Computed values

According to MACE-MPA-0 (machine-learned potential), Li2MgCoF6 (space group R3, #146) has an elastic stiffness c44 of 37.22 GPa, a VRH Poisson's ratio of 0.254, a polycrystalline P-wave velocity of 5.943 km s⁻¹, a polycrystalline transverse sound velocity of 3.414 km s⁻¹ and a Debye characteristic temperature from elastic data of 511.4 K.

At the EAM (force field) level, PtAg5 (space group P-62m) shows an elastic stiffness c44 of 28.68 GPa, a VRH Poisson's ratio of 0.356, a polycrystalline P-wave velocity of 3.726 km s⁻¹, a polycrystalline transverse sound velocity of 1.761 km s⁻¹ and a Debye characteristic temperature from elastic data of 232.5 K.

According to DFT-PBEsol, ordered Mg0.2Hg0.8Se (space group I-4m2, #119) has an elastic stiffness c44 of 21.19 GPa, a VRH Poisson's ratio of 0.372, a polycrystalline P-wave velocity of 3.111 km s⁻¹, a polycrystalline transverse sound velocity of 1.405 km s⁻¹ and a Debye characteristic temperature from elastic data of 154.6 K.

At the PET-OMat-S (machine-learned potential) level, V4ZnAlC2 (space group P-6m2, #187) shows an elastic stiffness c44 of 113.7 GPa, a VRH Poisson's ratio of 0.220, a polycrystalline P-wave velocity of 7.325 km s⁻¹, a polycrystalline transverse sound velocity of 4.389 km s⁻¹ and a Debye characteristic temperature from elastic data of 631.1 K.

At the DFT-PBEsol level, Y2PdGa (space group Fm-3m, #225) shows an elastic stiffness c44 of 37.17 GPa, a VRH Poisson's ratio of 0.364, a polycrystalline P-wave velocity of 4.202 km s⁻¹, a polycrystalline transverse sound velocity of 1.941 km s⁻¹ and a Debye characteristic temperature from elastic data of 233.9 K.

At the MACE-MPA-0 (machine-learned potential) level, WRu5Si4 (space group P4/mmm, #123) shows an elastic stiffness c44 of 109.2 GPa and a VRH Poisson's ratio of 0.316.

According to PET-OMat-S (machine-learned potential), BeAg2SiSe4 (space group I-4) has an elastic stiffness c44 of 22.42 GPa, a VRH Poisson's ratio of 0.341, a polycrystalline P-wave velocity of 4.000 km s⁻¹, a polycrystalline transverse sound velocity of 1.966 km s⁻¹ and a Debye characteristic temperature from elastic data of 231.5 K.

According to DFT-PBEsol, La2Ni2O5 (space group P4_2/m, #84) has an elastic stiffness c44 of 52.02 GPa, a VRH Poisson's ratio of 0.314, a polycrystalline P-wave velocity of 5.801 km s⁻¹, a polycrystalline transverse sound velocity of 3.018 km s⁻¹ and a Debye characteristic temperature from elastic data of 429.7 K.

According to DFT-PBEsol, NaIBr2 (space group P63/mmc) has an elastic stiffness c44 of -0.28 GPa.

At the SevenNet-0 (machine-learned potential) level, Co2NiCu (space group R3m, #160) shows an elastic stiffness c44 of 33.37 GPa, a VRH Poisson's ratio of 0.348, a polycrystalline P-wave velocity of 5.131 km s⁻¹, a polycrystalline transverse sound velocity of 2.480 km s⁻¹ and a Debye characteristic temperature from elastic data of 370.9 K.

According to PET-OMat-S (machine-learned potential), CaAuZn3 (space group I4mm, #107) has an elastic stiffness c44 of 18.80 GPa, a VRH Poisson's ratio of 0.401, a polycrystalline P-wave velocity of 3.242 km s⁻¹, a polycrystalline transverse sound velocity of 1.320 km s⁻¹ and a Debye characteristic temperature from elastic data of 163.9 K.

At the PET-OMAD-S (machine-learned potential) level, Ca2ZnNAs (space group P4/mmm, #123) shows an elastic stiffness c44 of 57.94 GPa and a VRH Poisson's ratio of 0.213.